Simulation summary

[PET-MAD-S 1.6 (machine-learned potential)] LuFrS2 [P6_3/mmc]: elastic tensor component C44 = 17.71 GPa, Poisson's ratio ν_H in the Hill approximation = 0.262, polycrystalline longitudinal sound velocity = 3.412 km/s, speed of sound (shear waves, polycrystal) = 1.937 km/s, Debye temperature (elastic) = 209.5 K
[HSE] GaNi2La2 [C2/c], (010) surface, 5.5 Å thick film: D(E) averaged from about 0.2 eV below to about 0.2 eV above E_F = 0.539 states/eV per atom
[DFT-LDA] Ba4Ta2O9 [P63/m], Pb substituting for Ta, 1 in 4: calculated largest E_g near the Fermi energy = 2.868 eV, calculated ε(lowest unoccupied) − ε(highest occupied) = 0.000 eV
[GGA-PBEsol] Ta4VSi [Amm2]: E_f = -0.15 eV per atom
[rev-vdW-DF2] ζ-Ti4N3, S-on-N substitution (SN) (site 2 of 2), substituted fraction x = 1/12 (remark: doubtful: the average over energy may be far from the value at the Fermi level itself, and can even change the other way): D(E) averaged from about 0.4 eV below to about 0.4 eV above E_F = 0.507 states/eV per atom
[GGA-PBEsol] TiNi2Si6 [P-3m1], Hf substituting for Ti, 1 in 4: D(E) averaged from about 0.4 eV below to about 0.4 eV above E_F = 0.382 states/eV per atom
[GGA-PBEsol] Mn12Ti [C2/m], neutral Mn monovacancy (VMn) (14-fold site), titanium-rich, 26 atoms/cell: E_form = 2.90 eV
[SOGGA11] Co4YBaP4 [P4/mmm], neutral N interstitial (N_i), 40 atoms per supercell: spin polarisation near the Fermi level = 9.01 %, total spin moment per cell = 6.218 μB, largest single-site spin moment (m_max) = 0.410 μB